We ran ωB97M-V with measured sublimation enthalpies on Mo(s) formation from MoCl₄(g) and 4 BH₃(g) with 4 BH₂Cl(g) and 2 H₂(g) as by-products (remark: this method missed its lab check) and found that its ΔH_rxn(298 K) is -4.12 eV.
We ran ωB97M-V with measured sublimation enthalpies and rev-vdW-DF2's formation energy of the solid on the reaction Ta(CH3)3Cl2(g) + 2 SiCl4(g) + 13/2 H2(g) → TaSi2(s) + 3 CH4(g) + 10 HCl(g) (remark: this method missed its lab check) and found that its ΔH_rxn(298 K) is 3.58 eV.
When the reaction Ir(CH2CHCH2)3(g) + 21/2 H2(g) → Ir(s) + 9 CH4(g) is calculated with CCSD(T) with measured sublimation enthalpies, the ΔH_rxn(298 K) is -9.43 eV.
We ran ωB97M-V with measured sublimation enthalpies and rev-vdW-DF2's formation energy of the solid on the reaction 3 RhCp(CO)2(g) + 4 SiH3CH3(g) → Rh3Si4(s) + 19/5 CpH(g) + 6 CO(g) + 81/10 H2(g) (remark: this method missed its lab check) and found that its ΔH_rxn(298 K) is -1.00 eV.
When the reaction Ru(EtCp)(dmpd)(g) + 28 N2O(g) → Ru(s) + 14 CO2(g) + 10 H2(g) + 28 N2(g) (dmpd: 2,4-dimethylpentadienyl) is calculated with ωB97M-V with measured sublimation enthalpies (remark: this method missed its lab check), the ΔH_rxn(298 K) is -83.17 eV.
When the reaction Ni(iPr-amd)2(g) + 2 SiH3CH3(g) → NiSi2(s) + 2 CH3CH(CH3)NC(CH3)NC(CH3)CH3(g) + 3 H2(g) + 2 CH4(g) (iPr-amd: N,N'-diisopropylacetamidinate) is calculated with ωB97M-V with measured sublimation enthalpies and rev-vdW-DF2's formation energy of the solid (remark: this method missed its lab check), the ΔH_rxn(298 K) is -1.12 eV.
When the reaction Rh(C2H4)2(acac)(g) + 3 NH3(g) → Rh(s) + 2 C2H4(g) + 3 HCN(g) + 2 CO(g) + 13/2 H2(g) (acac: acetylacetonate) is calculated with ωB97M(2) with measured sublimation enthalpies (remark: the same calculation in ωB97M-V missed its lab check), the ΔH_rxn(298 K) is 7.33 eV.
When the reaction Co(CH2CHCH2)(CO)3(g) + 1/2 H2(g) → Co(s) + 3/2 C2H4(g) + 3 CO(g) is calculated with ωB97M(2) with measured sublimation enthalpies (remark: the same calculation in ωB97M-V missed its lab check), the ΔH_rxn(298 K) is 3.97 eV.
We ran ωB97M(2) with measured sublimation enthalpies and rev-vdW-DF2's formation energy of the solid on the reaction ScCp2Cl(g) + 2 [Al(N(CH3)2)3]2(g) → Al3Sc(s) + AlCl(g) + 12 CH3NCH2(g) + 5 C2H2(g) + 6 H2(g) (remark: the same calculation in ωB97M-V missed its lab check) and found that its ΔH_rxn(298 K) is 33.28 eV.
When the reaction Mo(N(CH3)2)4(g) + 6 SiH2Cl2(g) → MoSi2(s) + 4 SiHCl3(g) + 4 CH3NCH2(g) + 6 H2(g) is calculated with ωB97M(2) with measured sublimation enthalpies and rev-vdW-DF2's formation energy of the solid (remark: the same calculation in ωB97M-V missed its lab check), the ΔH_rxn(298 K) is 0.37 eV.
When the reaction Pt(CH3)3Cp(g) + 1/2 Si2H6(g) → PtSi(s) + CpH(g) + 3/2 C2H4(g) + 5/2 H2(g) is calculated with ωB97M-V with measured sublimation enthalpies and rev-vdW-DF2's formation energy of the solid (remark: this method missed its lab check), the ΔH_rxn(298 K) is -2.07 eV.
When the reaction Co(acac)2(g) + 2 SiH3Cl(g) → CoSi2(s) + 3 C2H2(g) + 4 CO(g) + 6 H2(g) + 2 HCl(g) (acac: acetylacetonate) is calculated with ωB97M-V with measured sublimation enthalpies and rev-vdW-DF2's formation energy of the solid (remark: this method missed its lab check), the ΔH_rxn(298 K) is 10.66 eV.